Computed values

## ScNiIrSi2 in I-4m2
HSE06 results
calculated electronic band gap: 0.0 eV

## In2CrF8 in C2/m
r2SCAN+U results
shortest Cr–F bond length: 1.94 Å
shortest In–F bond length: 2.05 Å